DFT results

wurtzite AlN (P63mc), S on N's site next to S on N's site, charge -1, spin 1/2, about Cs symmetry, nucleus: N with 4 Al at 1.85 to 1.91 Å, 3.25 Å from the atom with the most spin by DD-PBE0 on HSE06 geometries → isotropic ¹⁴N hyperfine coupling a 32.0 MHz, axial ¹⁴N hyperfine coupling b (A∥ = a + 2b) 2.21 MHz, quadrupole coupling eQVzz/h of ¹⁴N -0.25 MHz, net spin on the atom (in its Voronoi cell) 0.062 electrons